First-principles data

Q: What does transition-state theory on optB88-vdW//r²SCAN+rVV10 give for tetrakis(dimethylamido)hafnium adsorbed on a full inhibitor layer of ethanethiol (bound by EtSH → C2H5S* + ½ H2; 6.1 per nm²), less one molecule per cell, on bare W(110) (1.48 nm² cell, gas at 10 Pa) (remark: not checked against measurements; with estimated vibrations)?
A: The base-10 logarithm of the equilibrium fractional coverage of the intact adsorbate at 250 °C, without reactions is -9.2.

Task: estimate the transition-state theory on rev-vdW-DF2//r²SCAN+rVV10 result for methoxo(methyl)bis(methylcyclopentadienyl)hafnium adsorbed on a full inhibitor layer of acetic acid (bound by AcOH + OH* → C2H3O2* + H2O; 3.4 per nm²) on amorphous SiO2 with 4.1 OH/nm² (1.45 nm² periodic slab, gas held at 10 Pa) (remark: not checked against measurements; one patch of a glass that a learned potential made; the slab has a lower form; with estimated vibrations).
Answer: base-10 logarithm of the equilibrium fractional coverage of the intact adsorbate at 250 °C, without reactions -8.5

Q: What does transition-state theory on optB88-vdW//r²SCAN+rVV10 give for tetrakis(tert-butoxo)hafnium adsorbed on a full inhibitor layer of 3-hexyne (bound by hexyne → C6H9* + ½ H2; 3.2 per nm²), less one molecule per cell, on bare Ru(0001) surface (1.57 nm² periodic slab, gas held at 10 Pa) (remark: not checked against measurements; with estimated vibrations)?
A: The base-10 logarithm of the equilibrium fractional coverage of the intact adsorbate at 250 °C, without reactions is -7.1.

Task: estimate the transition-state theory on ωB97M-V//r²SCAN+rVV10 result for methoxo(methyl)bis(methylcyclopentadienyl)hafnium adsorbed on amorphous TiO2 with 4.1 OH/nm² (1.46 nm² periodic slab, gas held at 10 Pa) (remark: not checked against measurements; one patch of a glass that a learned potential made).
Answer: base-10 logarithm of the equilibrium fractional coverage of the intact adsorbate at 250 °C, without reactions -2.4